Calculated properties

According to r2SCAN, Pt5Au4(211) [I4/mmm] has a work function of 5.3 eV.
According to r2SCAN+rVV10, La5Sb4Te(103) [Immm] has a work function of 3.4 eV.
At the r2SCAN level, Th3Mn(021) [Cmcm] shows a work function of 2.9 eV.
At the PBEsol level, the (110) surface of MoNi8 [I4/mmm] (no spin) shows a work function of 4.9 eV.
According to r2SCAN, Fe5Ge2B(211) [I4/mcm] has a work function of 4.3 eV.
According to PBEsol, Zr2Ge(001) [I4/mcm] has a work function of 4.3 eV.
At the r2SCAN level, Nb2V3Si4(20-1) [P2_1/c] shows a work function of 4.4 eV.
At the PBEsol level, Pd4Cu3Al2(110) [I4/mmm] shows a work function of 4.9 eV.
According to r2SCAN+rVV10, TaVC(001) [P2/m] has a work function of 4.9 eV.
At the r2SCAN level, W3Al8(10-1) [C2/m] shows a work function of 3.9 eV.
At the r2SCAN level, Ba3Ir(010) [Pnma] shows a work function of 2.5 eV.
According to r2SCAN, Tb2Al(103) [Pnma] has a work function of 3.2 eV.
According to r2SCAN, Zr6ON(10-11) [P-31c] has a work function of 3.1 eV.
At the PBEsol level, the (210) surface of Mo3Ir [Pm-3n] shows a work function of 4.6 eV.
At the r2SCAN level, the (21-1) surface of HfZr4O [C2/c] shows a work function of 3.3 eV.
At the r2SCAN level, Ti2MoIr(331) [Fm-3m] shows a work function of 4.1 eV.